Calculated properties

| Formula | Space group | Method | Lowest zone-centre optic mode frequency (negative when imaginary) [1/cm] |
|---|---|---|---|
| orthorhombic LaNiAl₂ | Cmmm, orthorhombic | SevenNet-l3i5 (machine-learned potential) | 63.29 |